Computed values

Calculations on β′-MoO3 (P21/c) with Meep, on r2SCAN+U with the gap of HSE06 yield a wire-grid extinction ratio (ER) at λ = 248 nm of 44.1 dB and a WGP transmittance at 248 nm of 38 %.

Calculations on RbBaInMoO6 (F-43m) (gap: HSE06, wavelength: 248, period: 100, width: 30, height: 150) with Meep, on r2SCAN with the gap of HSE06 yield a wire-grid extinction ratio (ER) at λ = 248 nm of 37.0 dB and a WGP transmittance at 248 nm of 42 %.

With Meep, on r2SCAN with the gap of HSE06, we obtain for TiSn3O5 (titanium tin oxide) (P4mm) a wire-grid extinction ratio (ER) at λ = 248 nm of 25.9 dB and a WGP transmittance at 248 nm of 48 %.

Calculations on Tl2Ti2O7 (thallium titanium oxide) (Fd-3m) with Meep, on r2SCAN yield a wire-grid extinction ratio (ER) at λ = 248 nm of 22.4 dB and a WGP transmittance at 248 nm of 45 %.

With an index that was given by hand, we obtain for Li2HfMoO6 (lithium hafnium molybdenum oxide) (R3) (gap: HSE06, wavelength: 248, period: 100, width: 30, height: 150) (remark: with an index that was given by hand) a wire-grid extinction ratio (ER) at λ = 248 nm of 61.0 dB, a WGP transmittance at 248 nm of 41 %, a n (film, λ = 248 nm) of 2.77 and an optical constant k of the film at 248 nm of 1.57.

With Meep, on r2SCAN with the gap of HSE06, we obtain for Bi6O6TeCl4 (I4/mmm) a wire-grid extinction ratio (ER) at λ = 248 nm of 47.7 dB and a WGP transmittance at 248 nm of 40 %.

With Meep, on r2SCAN with the gap of HSE06, we obtain for Hg2ZnTe3 (mercury zinc telluride) (Imm2) a wire-grid extinction ratio (ER) at λ = 248 nm of 40.0 dB and a WGP transmittance at 248 nm of 43 %.

Calculations on Zn3TiVN5 (P21) with Meep, on r2SCAN with the gap of HSE06 yield a wire-grid extinction ratio (ER) at λ = 248 nm of 42.1 dB and a WGP transmittance at 248 nm of 37 %.

With Meep, on r2SCAN, we obtain for zincblende HgTe a wire-grid extinction ratio (ER) at λ = 248 nm of 25.1 dB and a WGP transmittance at 248 nm of 44 %.

Calculations on Ca2La2Ag2Se3S3 (Pmn21) with Meep, on r2SCAN with the gap of HSE06 yield a wire-grid extinction ratio (ER) at λ = 248 nm of 52.8 dB and a WGP transmittance at 248 nm of 42 %.

With Meep, on r2SCAN with the gap of HSE06, we obtain for HfSe2 (hafnium selenide) (R-3m) (gap: HSE06, wavelength: 248, period: 100, width: 30, height: 150) a wire-grid extinction ratio (ER) at λ = 248 nm of 17.1 dB and a WGP transmittance at 248 nm of 57 %.

Calculations on Al3Te5 (aluminum telluride) (Pmma) (gap: own, wavelength: 248, period: 100, width: 30, height: 150) with Meep, on r2SCAN yield a wire-grid extinction ratio (ER) at λ = 248 nm of 39.7 dB and a WGP transmittance at 248 nm of 42 %.

With Meep, on PBEsol with the gap of HSE06, we obtain for BaSrZnMoO6 (F-43m) (gap: HSE06, wavelength: 248, period: 100, width: 30, height: 150) a wire-grid extinction ratio (ER) at λ = 248 nm of 28.0 dB and a WGP transmittance at 248 nm of 42 %.

With Meep, on r2SCAN with the gap of HSE06, we obtain for Pt6HfO8 (platinum hafnium oxide) (Fm-3m) a wire-grid extinction ratio (ER) at λ = 248 nm of 30.7 dB and a WGP transmittance at 248 nm of 46 %.

With Meep, on r2SCAN, we obtain for intermetallic HoHg3 (P63/mmc) a wire-grid extinction ratio (ER) at λ = 248 nm of 18.7 dB and a WGP transmittance at 248 nm of 44 %.

Calculations on kesterite Ag2ZnSiSe4 with Meep, on r2SCAN with the gap of HSE06 yield a wire-grid extinction ratio (ER) at λ = 248 nm of 41.4 dB and a WGP transmittance at 248 nm of 41 %.